crystal; case; functional; remark; result
wurtzite Al0.67Sc0.33N with Lu on 16.7% of the cation sites; stress-free, one quasi-random Al24Sc16Lu8N48 cell, uniform polarization reversal through the layered hexagonal structure; HSE06 on r2SCAN+rVV10 geometries; not checked against measurements; switching barrier 67.0 meV per formula unit
Ca-doped polar orthorhombic ZrO2 (Pca2₁) with Ca on 3.12% of cation sites and charge-compensating vacancies on 1.56% of O sites; uniform switching through the tetragonal structure, (111) film, ε_biax = -1%, one quasirandom Zr31CaO63 cell; r2SCAN+rVV10; not checked against measurements; "switching barrier 34.7 meV per formula unit; energy of the reversed state relative to the start, with the dopants left in place 17.3 meV per formula unit; spontaneous polarization (half the charge switched along c) 50.4 μC/cm²; spontaneous polarization (normal to the film) 29.7 μC/cm²"
polar orthorhombic (Pca21) HfO2 with Ce on 6.25% of the cation sites; (111) film with εxx = εyy = -1% in the film plane, one Hf30Ce2O64 SQS supercell, homogeneous reversal via space group Pbcm, O atoms traversing the cation planes; HSE06 on r2SCAN+rVV10 geometries; not checked against measurements; switching barrier 184.3 meV per formula unit
polar orthorhombic HfO2 (space group Pca2_1) with 12.5% of the cations replaced by In and 12.5% by Nb; stress-free, single Hf24In4Nb4O64 special quasirandom structure, collective polarization reversal through the Pbcm intermediate with oxygen crossing the cation planes; HSE06 on r2SCAN+rVV10 geometries; not checked against measurements; switching barrier 172.7 meV per formula unit
Ca-doped polar orthorhombic Hf0.5Zr0.5O2 (Pca2₁) with Ca on 3.12% of cation sites and charge-compensating vacancies on 1.56% of O sites; (001) film, 0% biaxial strain, one Zr16Hf15CaO63 SQS, lowest-barrier unconstrained switching path found, 32 f.u.; DFT (PBEsol); not checked against measurements; switching barrier 33.4 meV per formula unit
O-deficient orthorhombic Pca2_1 Hf0.5Zr0.5O2 with uncompensated vacancies on 1.56% of the O sites; (001) film with εxx = εyy = -2% in the film plane, one Hf16Zr16O63 SQS supercell, homogeneous reversal via space group Pbcm, O atoms traversing the cation planes; r2SCAN+rVV10; not checked against measurements; "switching barrier 123.2 meV per formula unit; energy of the reversed state relative to the start, with the dopants left in place 0.1 meV per formula unit; spontaneous polarization (half the charge switched along c) 65.3 μC/cm²"
polar orthorhombic (Pca21) Hf0.5Zr0.5O2 with Y on 6.25% of the cation sites and compensating vacancies on 1.56% of the O sites; (111) film at -2% biaxial strain, one quasi-random Hf15Zr15Y2O63 cell, lowest unconstrained path found for polarization reversal in 32 formula units; r2SCAN+rVV10; not checked against measurements; switching barrier 33.1 meV per formula unit
polar orthorhombic HfO2 (space group Pca2₁); (001) thin film, +3% biaxial misfit strain, collective polarization reversal with O²⁻ moving across the cation layers, via space group Pbcm; DFT (PBEsol); not checked against measurements; "switching barrier 173.5 meV per formula unit; spontaneous polarization (half the charge switched along c) 73.0 μC/cm²"
Be-doped polar orthorhombic HfO2 (Pca2₁) with Be on 6.25% of cation sites and charge-compensating vacancies on 3.12% of O sites; stress-free, single Hf30Be2O62 special quasirandom structure, collective polarization reversal through the Pbcm intermediate with oxygen crossing the cation planes; r2SCAN+rVV10; not checked against measurements; "switching barrier 160.5 meV per formula unit; energy of the reversed state relative to the start, with the dopants left in place 31.1 meV per formula unit; spontaneous polarization (half the charge switched along c) 69.7 μC/cm²"
polar orthorhombic ZrO2 (space group Pca2_1) with 3.12% of the cations replaced by Y and 3.12% by Ta; cell relaxed to zero stress, single Zr30YTaO64 SQS, lowest-energy polarization inversion path found with no imposed uniformity, 32 f.u.; r2SCAN+rVV10; not checked against measurements; switching barrier 33.7 meV per formula unit
ZnO (wurtzite), Be content 25% of cation sites; no applied stress, one quasirandom Zn36Be12O48 supercell, single-domain homogeneous reversal by way of the h-BN-type structure; HSE06 on r2SCAN+rVV10 geometries; not checked against measurements; switching barrier 179.3 meV per formula unit
wurtzite Al0.67Sc0.33N with Si on 6.25% of the cation sites and compensating vacancies on 2.08% of the cation sites; stress-free, one quasi-random Al28Sc16Si3N48 cell, uniform polarization reversal through the layered hexagonal structure; r2SCAN+rVV10; not checked against measurements; "switching barrier 112.9 meV per formula unit; energy of the reversed state relative to the start, with the dopants left in place -3.2 meV per formula unit; spontaneous polarization (half the charge switched along c) 112.0 μC/cm²"
wurtzite GaN; (0001) film at -3% biaxial strain, uniform polarization reversal through the layered hexagonal structure; HSE06 on r2SCAN+rVV10 geometries; not checked against measurements; switching barrier 696.8 meV per formula unit
Mn-doped polar orthorhombic HfO2 (Pca2₁) with Mn on 6.25% of cation sites and charge-compensating vacancies on 3.12% of O sites; unstressed, one Hf30Mn2O62 SQS, uniform polarization inversion, polar → tetragonal → reversed polar; DFT-LDA; not checked against measurements; "switching barrier 53.4 meV per formula unit; energy of the reversed state relative to the start, with the dopants left in place 21.1 meV per formula unit; spontaneous polarization (half the charge switched along c) 49.0 μC/cm²"
Zn0.67Mg0.33O (wurtzite), Be content 16.7% of cation sites; no applied stress, one quasirandom Zn24Mg16Be8O48 supercell, single-domain homogeneous reversal by way of the h-BN-type structure; DFT (PBEsol); not checked against measurements; "switching barrier 104.4 meV per formula unit; energy of the reversed state relative to the start, with the dopants left in place -0.5 meV per formula unit; spontaneous polarization (half the charge switched along c) 86.5 μC/cm²"
ZnO (wurtzite), Mg content 16.7% of cation sites; (0001) film, -2% biaxial strain, one Zn40Mg8O48 SQS, lowest-barrier unconstrained switching path found, 48 f.u.; r2SCAN meta-GGA; not checked against measurements; switching barrier 65.2 meV per formula unit
polar orthorhombic Hf0.5Zr0.5O2 (space group Pca2₁); ε = +2% (biaxial), (111) film, Hf16Zr16O64 SQS supercell, uniform P reversal, spacer and polar layers trading places; DFT (PBEsol); "not checked against measurements; another path to the same state is lower"; switching barrier 70.7 meV per formula unit
polar orthorhombic (Pca21) ZrO2 with Si on 3.12% of the cation sites; unstressed, one Zr31SiO64 SQS, uniform polarization inversion, polar → tetragonal → reversed polar; HSE06 on r2SCAN+rVV10 geometries; "not checked against measurements; the path passes a structure below both polar states"; switching barrier 6.0 meV per formula unit
Al–Sc co-doped polar o-phase HfO2 (Pca2_1) with Al on 3.12% and Sc on 3.12% of cation sites, compensated by vacancies on 1.56% of O sites; stress-free, one SQS (Hf30AlScO63), homogeneous switching, polar layers become spacers and spacers become polar; DFT (PBEsol); "not checked against measurements; another path to the same state is lower"; switching barrier 84.8 meV per formula unit
polar orthorhombic (Pca21) HfO2 with Zr on 75% of the cation sites, with the dopants filling adjacent cation planes in turn, normal to the polar phase's b axis; stress-free, Zr24Hf8O64 cell, uniform polarization reversal with oxygen crossing the cation planes, through Pbcm; DFT-LDA; not checked against measurements; "switching barrier 139.7 meV per formula unit; energy of the reversed state relative to the start, with the dopants left in place -0.1 meV per formula unit; spontaneous polarization (half the charge switched along c) 66.4 μC/cm²"
polar orthorhombic Hf0.5Zr0.5O2 (space group Pca2_1) with 3.12% of the cations replaced by La and 3.12% by Ta; stress-free, one SQS (Hf15Zr15LaTaO64), homogeneous switching, polar layers become spacers and spacers become polar; HSE06 on r2SCAN+rVV10 geometries; "not checked against measurements; may be too low, as this method's own top may lie elsewhere; another path to the same state is lower"; switching barrier 36.6 meV per formula unit
AlN (wurtzite), Lu content 33.3% of cation sites; (0001) film, +2% biaxial strain, one Al32Lu16N48 SQS, lowest-barrier unconstrained switching path found, 48 f.u.; r2SCAN meta-GGA; not checked against measurements; switching barrier 44.7 meV per formula unit
polar orthorhombic (Pca21) ZrO2 with Nb on 12.5% of the cation sites and compensating vacancies on 3.12% of the cation sites; stress-free, one quasi-random Zr27Nb4O64 cell, lowest unconstrained path found for polarization reversal in 32 formula units; DFT-LDA; not checked against measurements; switching barrier 30.6 meV per formula unit
wurtzite GaN with Gd on 8.33% of the cation sites; (0001) film at -2% biaxial strain, one quasi-random Ga44Gd4N48 cell, lowest unconstrained path found for polarization reversal in 48 formula units; r2SCAN meta-GGA; not checked against measurements; switching barrier 98.9 meV per formula unit
o-ZrO2:Ge (Pca2₁, 6.25% of cations) with the dopants filling successive neighbouring cation planes stacked along [010]; Zr30Ge2O64 simulation cell under stress-free conditions, homogeneous 180° switching with the roles of the ferroelectric and spacer layers reversed; r2SCAN meta-GGA; not checked against measurements; "switching barrier 3.0 meV per formula unit; energy of the reversed state relative to the start, with the dopants left in place 0.1 meV per formula unit; spontaneous polarization (half the charge switched along c) 39.2 μC/cm²"
La–Gd co-doped polar o-phase HfO2 (Pca2_1) with La on 6.25% and Gd on 6.25% of cation sites, compensated by vacancies on 3.12% of O sites; cell relaxed to zero stress, single Hf28La2Gd2O62 SQS, lowest-energy polarization inversion path found with no imposed uniformity, 32 f.u.; HSE06 on r2SCAN+rVV10 geometries; not checked against measurements; switching barrier 15.0 meV per formula unit
polar orthorhombic (Pca21) Hf0.5Zr0.5O2 with Ti on 6.25% of the cation sites; uniform switching through the tetragonal structure, (111) film, ε_biax = -3%, one quasirandom Hf15Zr15Ti2O64 cell; DFT-LDA; not checked against measurements; "switching barrier 32.8 meV per formula unit; energy of the reversed state relative to the start, with the dopants left in place -1.4 meV per formula unit; spontaneous polarization (half the charge switched along c) 63.2 μC/cm²"
polar orthorhombic ZrO2 (space group Pca2_1) with 6.25% of the cations replaced by In and 6.25% by Ta; stress-free, single Zr28In2Ta2O64 special quasirandom structure, collective polarization reversal through the Pbcm intermediate with oxygen crossing the cation planes; DFT (PBEsol); not checked against measurements; "switching barrier 131.8 meV per formula unit; energy of the reversed state relative to the start, with the dopants left in place 0.6 meV per formula unit; spontaneous polarization (half the charge switched along c) 66.9 μC/cm²"
polar orthorhombic (Pca21) Hf0.5Zr0.5O2 with La on 6.25% of the cation sites, Sc on 6.25% of the cation sites and compensating vacancies on 3.12% of the O sites; stress-free, one quasi-random Hf14Zr14La2Sc2O62 cell, lowest unconstrained path found for polarization reversal in 32 formula units; r2SCAN+rVV10; "not checked against measurements; the polar phase is strongly distorted"; switching barrier 83.6 meV per formula unit
polar orthorhombic HfO2 (space group Pca2_1) with 6.25% of the cations replaced by Y and 6.25% by Nb; stress-free, single Hf28Y2Nb2O64 special quasirandom structure, collective polarization reversal through the Pbcm intermediate with oxygen crossing the cation planes; HSE06 on r2SCAN+rVV10 geometries; not checked against measurements; switching barrier 185.7 meV per formula unit
Gd-doped polar orthorhombic Hf0.5Zr0.5O2 (Pca2₁) with Gd on 6.25% of cation sites and charge-compensating vacancies on 1.56% of O sites; (111) film, +3% biaxial strain, one Hf15Zr15Gd2O63 SQS, lowest-barrier unconstrained switching path found, 32 f.u.; DFT (PBEsol); not checked against measurements; switching barrier 11.2 meV per formula unit
polar orthorhombic (Pca21) Hf0.5Zr0.5O2 with Y on 6.25% of the cation sites and F on 3.12% of the anion sites; stress-free, one quasi-random Hf15Zr15Y2O62F2 cell, uniform polarization reversal with the polar and spacer layers swapping roles; r2SCAN+rVV10; not checked against measurements; "switching barrier 73.1 meV per formula unit; energy of the reversed state relative to the start, with the dopants left in place 35.8 meV per formula unit; spontaneous polarization (half the charge switched along c) 50.9 μC/cm²"